arsenopyrite-type RuSbTe (P2_1/c, #14); r2SCAN+rVV10; bulk elastic modulus: 123 GPa
In2GeSe (I-42d); HSE06; calculated Eg^dir: 0.39 eV; ρ: 5.33 g/cm3; signed distance to the hull of all other phases (positive above): 20 meV atom⁻¹